Simulation summary

| Compound | Symmetry | System | Method | Remark | Result | measured |
|---|---|---|---|---|---|---|
| tetragonal ZrO2 | - | (100) face, 5.4 Å thick | PBE | doubtful: it includes the strain energy of another functional's geometry | surface energy 1.63 J/m2 | ZrO2 (tetragonal, P42/nmc): mean surface energy = 0.9 J/m² (nanostructure, surface enthalpy, nanocrystalline samples, area from XRD crystallite size, oxide melt solution calorimetry) |
| tetragonal Ta2Si | I4/mcm, No. 140 | Sc(Ta), 1-in-16 replacement | r2SCAN | - | substitution energy 0.08 eV | - |
| tetragonal BaZn2P2 | I4/mmm, No. 139 | Ga(Zn), with 25% gallium | r2SCAN | - | lattice constant a 4.089 Å; lattice constant c 12.93 Å; mean distance from the doped site to its 4 nearest neighbours 2.456 Å; change in volume per atom 1.647 % | - |
| tetragonal Li3PSe4 | I-42m, No. 121 | (100) face, 11.9 Å thick | PBE | - | electron affinity 3.89 eV | - |
| tetragonal ordered LiI0.5Cl0.5 | P4/mmm, No. 123 | - | PET-OMAD-S (machine-learned potential) | - | volume 21.5 Å³/atom | - |
| tetragonal rutile VO2 | - | (100) face, 9.2 Å thick | PBE | - | work function 5.80 eV | VO2 (P21/c): work function = 4.81 eV |
| WVSe3S | - | sheet | r2SCAN | doubtful | work function 5.43 eV | - |
| δ-MoN | P63mc | In substituting for Mo (site 2 of 2), 1 in 16 | PBEsol | - | density of states within about 0.4 eV of the Fermi level 0.449 states/eV per atom | - |
| WZ InP | - | (10-10) face, 3.6 Å thick | PBE | - | surface energy 0.40 J/m2 | InP (F-43m): surface energy = 0.86 J/m² (single crystal, (110) face, indentation bend fracture) |
| Ti2NbMoN4 | P-3m1 | neutral Mo-on-Nb antisite, 32-atom cell | r2SCAN | - | density of states within about 0.4 eV of the Fermi level 0.561 states/eV per atom | - |
| Pd2GeSi | P4/mmm | (110) surface, 4.3 Å film | PBE | - | mean distance to the nearest neighbour 2.543 Å; distance between the film's outermost nuclei 2.122 Å; shortest distance between two atoms 2.465 Å | - |
| rhombohedral PbCdSTe | R3m, No. 160 | (11-20) face, 6.4 Å thick | PBE | - | surface energy 0.13 J/m2 | - |